Simulation summary

## amorphous In-Ga-Zn oxide (In:Ga:Zn = 4:1:1), In atom (neighbours O at 2.15, 2.15, 2.16, 2.18, 2.20 and 2.25 Å; nearest metal Ga at 3.14 Å; 2.71 Å from the defect) at interstitial H (charge +1; as a hydroxyl; nearest metals Zn at 2.2 Å, Zn at 2.3 Å, In at 2.7 Å, In at 2.7 Å and In at 2.8 Å)
HSE06 ΔSCF on r2SCAN geometries results
remark: not checked against measurements; a learned potential made the glass; includes a lasting rearrangement of the glass; without the cell's charged background, about 0.2 eV higher per unit of positive charge
XPS chemical shift ΔE_b of the In 3d level relative to its mean in the defect-free film: 0.16 eV

## amorphous ternary oxide containing indium and zinc in a mole ratio of 5 to 1, In atom (neighbours O at 2.01, 2.04, 2.09 and 2.10 Å; nearest metal In at 3.16 Å; 2.5 Å from the defect) at interstitial H (charge +1; as a hydroxyl; nearest metals In at 2.5 Å, In at 2.7 Å, In at 2.8 Å, In at 2.8 Å and In at 2.9 Å)
LAK ΔSCF on r2SCAN geometries results
remark: not checked against measurements; a learned potential made the glass; without the cell's charged background, about 0.2 eV higher per unit of positive charge
XPS chemical shift ΔE_b of the In 3d level relative to its mean in the defect-free film: 0.19 eV

## In-Ga-Zn oxide (amorphous, 2:3:1 metal atomic ratio), In atom (with a share of the trapped electrons; neighbours O at 2.13, 2.20, 2.21 and 2.32 Å; nearest metal Ga at 2.70 Å; 2.87 Å from the defect) at interstitial H (charge -1; as a hydroxyl; nearest metals Zn at 2.5 Å, Ga at 2.6 Å, In at 2.8 Å, In at 2.9 Å and In at 3.0 Å)
HSE06 ΔSCF on r2SCAN geometries results
remark: not checked against measurements; a learned potential made the glass; metals trap two of the electrons, and in HSE06 such forms are almost never as stable as charge +1; includes a lasting rearrangement of the glass; without the cell's charged background, about 0.2 eV higher per unit of positive charge
XPS chemical shift ΔE_b of the In 3d level relative to its mean in the defect-free film: -0.53 eV

## amorphous In-Ga-Zn oxide (In:Ga:Zn = 1:3:6), In atom (neighbours O at 2.06, 2.11, 2.27, 2.30 and 2.54 Å; H at 2.04 Å; nearest metal Ga at 3.21 Å; 1.82 Å from the defect) at an O vacancy holding one H (charge +1; as H on metal; the missing O was bonded to 2 In, 1 Ga and 1 Zn; nearest metals In at 1.8 Å, Zn at 2.2 Å, Ga at 2.2 Å, In at 2.5 Å and Zn at 3.4 Å)
r2SCAN ΔSCF results
remark: not checked against measurements; a learned potential made the glass; includes a lasting rearrangement of the glass; without the cell's charged background, about 0.2 eV higher per unit of positive charge
XPS chemical shift ΔE_b of the In 3d level relative to its mean in the defect-free film: 0.38 eV